Calculated properties

RuNiSi (Pnma) by GGA-PBEsol => cell volume per atom 12 Å³ per atom